Simulation summary

Within MACE-MPA-0 (machine-learned potential), TaNi6Tl (P4/mmm) is found to have a frequency of the lowest Γ-point optical mode (negative values denote imaginary frequencies) of 82.38 cm⁻¹.
MgAg2Al2 (C2/m) (at 1.5 GPa) was studied in SCAN+rVV10, where its theoretical band gap equals 0.00 eV.
Within AM05, CuInSiS4 (I-4) is found to have a theoretical band gap of 1.70 eV.
Experimentally, CoAsS (Pca21) has a band gap of 0.75 eV (cobaltite, 298 K). Within SCAN0, cobaltite (CoAsS) is found to have a theoretical band gap of 2.81 eV.
Fe2CoB2 (iron cobalt boride) (P2/m) was studied in PET-OMat-S (machine-learned potential), where its ω_max(Γ) of the simulation cell equals 797.9 cm⁻¹.
Measurements on SnO (P4/nmm) at ambient pressure find a band gap of 0.7 eV. Within HSE06, SnO (tin oxide) (Pca21) (at 6 gigapascals) is found to have a theoretical band gap of 1.73 eV.
the V-Ni-Sn compound VNi2Sn (Fm-3m) (at the lattice parameters of NbNi2Sn) was studied in PET-OMat-S (machine-learned potential) (remark: without LO-TO splitting), where its maximum zone-center phonon frequency (no LO-TO splitting) equals 171 cm⁻¹.
Within PBEsol, Cd2Ge2P3As (C2) is found to have an E_f of -0.09 eV/atom.
Sr4Zr3PbO12 (strontium zirconium lead oxide) (Im-3m) was studied in WC, where its E_f equals -2.94 eV/atom.
Within SOGGA, the Pt-Pd-Sn compound PtPdSn4 (P4/mmm) is found to have a volume of 22.1 Å3/atom.
Within BEEF-vdW, TiPtS2Se2 (P-3m1) (at 4.5 gigapascals) is found to have a frequency of the lowest Γ-point optical mode (negative values denote imaginary frequencies) of 44.82 cm⁻¹.
Within PBEsol, MgIn2GeN4 (I-42m) is found to have an E_f of -0.34 eV/atom.
Within HSE06, LuScB2O6 (R-3) (on the lattice of LuAlB2O6) is found to have a theoretical band gap of 7.03 eV.
VSTe (P3m1) (at the lattice parameters of SnSTe) was studied in TASK, where its electronic DOS in a window of about ±0.2 eV centered on the Fermi energy equals 0.888 states/eV per atom, its spin polarization near the Fermi level equals 53.58 % and its largest atomic spin magnetic moment equals 2.222 Bohr magnetons.
Within r2SCAN, BaMg2O3 (Immm) (-2.25% biaxial strain in the (010) plane, other dimensions held) is found to have a theoretical band gap of 3.74 eV.
Pb2Hg4Se3S3 (P1) (+3% biaxial strain in the (001) plane) was studied in r2SCAN+rVV10+SOC, where its theoretical lowest direct bandgap equals 1.435 eV.